First-principles data

near-interfacial oxygen vacancy in the Al₂O₃/In₀.₅Ga₀.₅As(110) system, 3.3 Å into the amorphous Al2O3 from interface 2, the lower (110) face of In0.5Ga0.5As against Al2O3, at a site bonded to 3 Al / DFT-HSE06 (remark: one site in one model; shallow levels aren't counted) / q (E_VBM ≤ E_F ≤ E_CBM, In₀.₅Ga₀.₅As): 0.00 e